Formula & Case & Method & Minimum Mo-Al internuclear distance [Å] & GB expansion along the plane normal, referenced to the clean GB [Å] \\
\hline
Mo substituting for Sc at the Σ5 (210)[001] symmetric tilt grain boundary in L12 Al₃Sc & 0.89 solutes per nm² of boundary & r2SCAN & 2.65 & 0.02 \\